[TASK] CoMo2Ru3 (space group P-6m2, No. 187): magnetization M = 0.39 Bohr magnetons per atom
[MACE-MPA-0 (machine-learned potential)] Cr4PtPd2Ni3 (space group P4mm, No. 99) (remark: not the ground state): C44 = 119.2 GPa, isotropic Poisson ratio (VRH) = 0.274, longitudinal sound speed in the polycrystalline material = 5.199 km s⁻¹, S-wave velocity of the polycrystalline material = 2.899 km s⁻¹, θD from elastic constants = 408.1 K